Computed values

Calculations on MgB2C2 (112) [Cmce, no. 64] (terminated by half a layer of B4C2, with C beneath, from the bulk band edges) with r2SCAN yield an electron affinity of 3.02 eV.

Calculations on Ag3CrF7 [Cm, no. 8] with r2SCAN yield a net magnetic moment of 0.18 μB per atom.

Calculations on a hole trapped by its own lattice distortion in AgCuAl2Te4 [I-42m, no. 121] with r²SCAN+rVV10 (remark: no self-trapped carrier was found) yield a trapping energy of 0.00 eV.

Calculations on Cu_Zn in wurtz-kesterite Cu2ZnSiS4 (in the growth that favours it most) with r²SCAN with HSE06 band edges (remark: further charges may be stable) yield a formation energy with Fermi level at valence band top (charge -1) of 1.07 eV and a formation energy with Fermi level at valence band top (charge -3) of 7.35 eV.